First-principles data

PdAuBi4 [No. 14] by r2SCAN+rVV10 => states at the Fermi level 0.52 per eV per atom